Simulation summary

According to PET-MAD-S 1.6 (machine-learned potential), Ta3B4 in #71 has a ΔHf of -0.84 eV/atom.